the reaction Ti(N(CH3)2)4* → Ti(N(CH3)2)3* + N(CH3)2* on Si-terminated C54-TiSi2(111) precovered with 8.8 Si per nm², 1.82 nm² cell by optB88-vdW//rev-vdW-DF2 (remark: the same calculation in rev-vdW-DF2 missed its lab check on clean surfaces' barriers; the barrier may be far too high, as the path may not begin at the reactant's lowest pose; the search may have missed a lower arrangement of the layer; the clean surface was searched harder than the layer; DFT didn't follow the whole path; it binds differently on the clean surface; the clean surface's cell may differ in width) → ΔEa,app (covered − clean), with gas-phase reference states 0.64 eV
the reaction Ir(C2H4)* → Ir* + C2H4* on Ir(111) precovered with 3.9 I per nm², 1.03 nm² cell by RPBE//rev-vdW-DF2 (remark: the clean surface was searched harder than the layer; DFT didn't follow the whole path) → ΔEa,app (covered − clean), with gas-phase reference states 0.34 eV
reaction Rh(C2H4)2(Cp)* → Rh(cyclo[CCHCHCHCH])(C2H4)2* + H* on Rh(111) precovered with 5.7 NH per nm², A = 1.57 nm² by r2SCAN+rVV10//rev-vdW-DF2 (remark: the same calculation in rev-vdW-DF2 missed its lab check on clean surfaces' barriers; the slab's lower magnetic state isn't used; it binds differently on the clean surface) → ΔEa,app (covered − clean), with gas-phase reference states 0.81 eV
the reaction MoOF* → MoF* + O* on Mo(110) precovered with 8.9 C per nm², 1.12 nm² cell by r2SCAN+rVV10//rev-vdW-DF2 (remark: the same calculation in rev-vdW-DF2 missed its lab check on clean surfaces' barriers; the layer has a lower arrangement that the search missed; the surface itself rearranges; the layer rearranges into a higher form than its reference, and a lower one may exist; may include a further rebuilding of the surface) → ΔEa,app (covered − clean), with gas-phase reference states -1.29 eV
reaction Ru(EtCp)2* → Ru(cyclo[C(CHCH3)CHCHCHCH])(EtCp)* + H* on Ru(0001) precovered with 7.5 NH per nm², A = 1.59 nm² by r2SCAN+rVV10//rev-vdW-DF2 (remark: the same calculation in rev-vdW-DF2 missed its lab check on clean surfaces' barriers; it binds differently on the clean surface) → ΔEa,app (covered − clean), with gas-phase reference states 1.11 eV
the reaction SiH3Cl* → SiH3* + Cl* on Si-terminated tetragonal MoSi2(112) precovered with 16.9 Si per nm², 1.24 nm² cell by optB88-vdW//rev-vdW-DF2 (remark: the same calculation in rev-vdW-DF2 missed its lab check on clean surfaces' barriers; the layer has a lower arrangement that the search missed; the surface itself rearranges; counts from the reactant's rearranged layer; it binds differently on the clean surface) → ΔEa,app (covered − clean), with gas-phase reference states 0.23 eV
the reaction SiH4* → SiH3* + H* on Co/Si-terminated CoSi(100) precovered with 20.5 Co per nm², 1.17 nm² cell by RPBE//rev-vdW-DF2 (remark: the barrier may be too low, as DFT didn't follow the whole path; the clean surface's value is doubtful) → ΔEa,app (covered − clean), with gas-phase reference states -0.60 eV
reaction CO* → C* + O* on Al-terminated θ-CuAl2(001) precovered with 10.9 O per nm², A = 1.46 nm² by RPBE//rev-vdW-DF2 (remark: the layer has a lower arrangement that the search missed; the saddle has no imaginary mode on a rigid slab; the surface itself rearranges; the layer rearranges into a higher form than its reference, and a lower one may exist; may include a further rebuilding of the surface; the saddle is mainly another motion than the bond's breaking) → ΔEa,app (covered − clean), with gas-phase reference states 0.17 eV